Computed values

[rev-vdW-DF2//r²SCAN+rVV10] O/Rh(111) with 12.1 O atoms nm⁻² adsorbed on the originally clean surface, periodic surface cell, 0.75 nm² in area (remark: a rebuilt layer, which a real surface needn't reach; r2SCAN+rVV10 missed its lab check on level shifts; r2SCAN+rVV10's magnetism here may be an artefact): vacuum level relative to the Fermi level = 6.52 eV, change in surface work function compared with the surface before modification = 1.08 eV